## tetragonal W₂GeSi₃ [P4mm], (001) slab
r²SCAN results
surface energy: 2.02 J/m^2

## orthorhombic AuNaKSb [Pmmn], (031) slab
r2SCAN+rVV10 results
surface energy: 0.46 J/m^2

## Li3Ni7TiO11 [Cm], (312) surface
r²SCAN results
surface energy: 0.93 J/m^2

## orthorhombic GaIn₄N₅ [Cmc2₁], (110) slab
r2SCAN+rVV10 results
surface energy: 1.79 J/m^2